Within HSE06's gap, shifted by Allen-Heine-Cardona theory (r2SCAN) and a learned potential's expansion (of a structure that only it relaxed), ilmenite magnesium metastannate is found to have an Eg (300 K, r2SCAN phonons) of 3.85 eV.